Simulation summary

ωB97M-V//ωB97X-D3(BJ) gives gaseous LaCl2I (name: dichloroiodolanthanum) an E(cation, optimized) − E(cation, neutral geometry) of -0.73 eV and an E(anion//anion) − E(anion//neutral) of -0.16 eV.
transition-state theory on ωB97M-V//r2SCAN+rVV10 predicts that the reaction C4H12NSi* + H2 → C4H13NSi + H* at a full inhibitor layer of bis(dimethylamino)dimethylsilane (bound by SiMe2(NMe2)2 + H* → SiC4H12N* + C2H7N; 3.1 per nm²) on OH-terminated amorphous Ta2O5 (4.7 OH nm⁻²) (10 Pa gas pressure, 1.27 nm² cell) (remark: r2SCAN+rVV10 missed its lab check on layers' densities and losses; from a constrained structure, not a true saddle; one patch of a glass that a learned potential made; the loss may only thin the layer; the slab has a lower form; with estimated vibrations) has a log10 of the site-normalized net reaction rate in s⁻¹ at 150 °C, with competing channels neglected of -27.6, a log10 of the site-normalized net reaction rate in s⁻¹ at 250 °C, with competing channels neglected of -21.6, a log10 of the site-normalized net reaction rate in s⁻¹ at 350 °C, with competing channels neglected of -17.5 and a log10 of the site-normalized net reaction rate in s⁻¹ at 450 °C, with competing channels neglected of -14.5.
RPBE//r2SCAN+rVV10 predicts that the reaction N-H* + SiMe3(NEt2) → N-SiMe3* + HNEt2 (first ligand exchange) on β-Si3N4(0001) with 6.0 surface NH2 and 6.0 surface NH species per square nanometre (1.50 nm² slab cell) (remark: r2SCAN+rVV10 missed its lab check on barriers; a higher saddle may lie on the way) has an E_a (relative to the adsorbed state) of 2.42 eV and an apparent activation energy (TS relative to the separated reactants) of 2.79 eV.
r²SCAN gives an O atom (bonded to 2 In and 2 Zn; 3.64 Å from the defect) at interstitial H (charge -1; as a hydroxyl; nearest metals Ga at 2.4 Å, Zn at 2.6 Å, Zn at 2.8 Å, In at 2.9 Å and Ga at 3.0 Å) in a-In–Ga–Zn–O with cation ratio In:Ga:Zn = 4:2:3 (remark: not checked against measurements; a learned potential made the glass; metals trap two of the electrons, and in HSE06 such forms are almost never as stable as charge +1; without the cell's charged background, about 0.2 eV higher per unit of positive charge; with the core hole its sign may differ) an initial-state O 1s core-level shift (CLS) from the mean O binding energy in the defect-free film of -0.34 eV and a change in the atom's initial-state O 1s binding energy on introducing the defect of 0.03 eV.
PBE0-D3(BJ)/SMD//B3LYP-D4 with no outer waters predicts that [Fe(H2O)6]^3+ + CHO2^- <=> [Fe(CH2O2)(OH)(H2O)4]^2+ + H2O (aqueous) (ligand, in any protonation state: formate) (remark: the same calculation in ωB97M-V/SMD missed its lab check; the method's mean absolute error on like measurements is 8.8 log units) has a log stability constant (log₁₀ K) at 25 °C of 12.8.
PBEsol gives the band of the rock of BH2 bonded to two Ge (one mode per cell) at the reacting site after the step BH3(g) → BH2* + H* (at the two atoms of one dimer (bare Ge and bare Ge)) on silicon (001) (clean, 2x1 reconstruction) (lateral cell size 2.4 nm²) (remark: the product may have lower forms) a harm. freq. of 557 1/cm.
LAK on r2SCAN geometries gives an O atom (bonded to 2 Ga and 1 Zn; 3.75 Å from the defect) at an O vacancy holding one H (charge +1; as H on metal; the missing O was bonded to 3 Ga; nearest metals Ga at 1.7 Å, Ga at 1.8 Å, Ga at 2.2 Å, Ga at 3.5 Å and Ga at 3.5 Å) in a-Ga-Zn-O (cation ratio Ga:Zn = 5:1) (remark: such values missed their lab check; a learned potential made the glass) a ¹⁷O quadrupole coupling constant (C_Q) of 4.87 MHz.
harmonic transition-state theory on r2SCAN+rVV10//rev-vdW-DF2 predicts that RuCl2(CO)3(a) + Al(a) → RuCl(CO)3(a) + AlCl(a) on RuAl(100) (Al-terminated) (remark: the same calculation in rev-vdW-DF2 missed its lab check on barriers; a lower minimum lies just before the saddle) has a log10 of the forward reaction rate per site in s⁻¹ at unit coverages and 200 °C of 13.0, a log10 of the forward reaction rate per site in s⁻¹ at unit coverages and 300 °C of 13.1 and a log10 of the forward reaction rate per site in s⁻¹ at unit coverages and 400 °C of 13.0.
ωB97M-V/SMD//B3LYP-D4 gives Si-O bond breaking by H2PO4⁻(aq) in SiO2 modeled as a Si(OH)3-OSiH3 cluster (associative pathway, 3 additional explicit waters, etchant concentration 1 mol/L) (remark: this method missed its lab check) a ΔG(separated reactants → reactant complex) at 25 °C of 5.6 kJ mol⁻¹, a ΔG of TS1 for Si-O bond formation at 25 °C with respect to the separate reactants of 34.2 kJ mol⁻¹, a free energy of intermediate 1 (adduct) at 25 °C with respect to the separated reactants of 33.2 kJ mol⁻¹, a TS2 free energy referenced to the free reactants (H-transfer step, T = 25 °C) of 61.8 kJ mol⁻¹, a relative free energy at 25 °C of the adduct formed as the second intermediate, with the sum of the isolated reactants set to zero of 61.4 kJ mol⁻¹ and a ΔG_PC relative to isolated reactants (T = 25 °C) of 14.0 kJ mol⁻¹.
r2SCAN+rVV10 gives the band of the bend of CH bonded to C and Si (the lower in wavenumber of 2 such; one mode per cell) at the reacting site after the step C2H2(g) → C2H2* (at the two atoms of one dimer (bare Si and bare Si)) on otherwise H-covered 3C-SiC(001)-2×1 (1.5 nm² cell) (remark: the product may have lower forms) a harm. freq. of 737 1/cm and a harmonic wavenumber ν̃ of the deuterated analogue (D instead of H) of 598 1/cm.
optB88-vdW//rev-vdW-DF2 predicts that Sc(cyclo[C(CH2)CHCHCHCH])(MeCp) adsorbed on Al/Sc-terminated Al3Sc(111) (remark: the same calculation in rev-vdW-DF2 missed its lab check) has a formation energy referenced to solid Sc and gas-phase CH4 and H2 of 9.29 eV.
r²SCAN predicts that interstitial Na in amorphous TiO2 (Fermi level at the middle of the band gap) (remark: not checked against measurements; a learned potential made the glass) has a stable charge state q of 1 e.
ωB97M-V/SMD//B3LYP-D4 gives the first transition state in the aqueous oxidation of the Si-Si bond of Si(OH)-Si at a corner of a ten-atom cage cut from silicon and capped with H, as on a (111) face (a cluster model of silicon) by H2O2 (3 further explicit waters, etchant at 1 mol/L, multistep oxidation; at this point: Si-O forms and H transfer) a WBI of the Si–Si bond to the leaving group of 0.92, an IAO charge on the central Si atom of 0.68 e, an IAO partial charge of the leaving silicon atom of 0.17 e and a Wiberg bond index (WBI) for the incipient Si–O bond of 0.32.
ωB97M-V//ωB97X-D3(BJ) predicts that the gas-phase dissociative electron attachment e⁻ + ZrMeCl3 → ZrCl3 + CH3⁻ (remark: not checked against measurements) has a thermochemical threshold at 0 K of 2.95 eV.
HSE06 predicts that interstitial H near the interface of Si3N4 on the polar faces of GaN (5.4 Å into the GaN from interface 2, the N face, (000-1), of GaN against Si3N4, bonded to 1 Ga + 1 N at charge +1, bonded to 3 Ga at charge -1, Fermi level at the VBM of GaN, against H2 molecules) (remark: one site in one model; the H stays a proton, with its electrons on the stack's own atoms; not checked against measurements) has a formation energy of the defect with charge q = 0 of 2.80 eV.
rev-vdW-DF2 predicts that the reaction MoO(acac)2(OH)* + H* → MoO(acac)2* + H2O* on Mo(321) (acac: acetylacetonate) (remark: this method puts whole depositions too far uphill) has an energy change of the surface reaction, each species adsorbed on its own of 0.84 eV.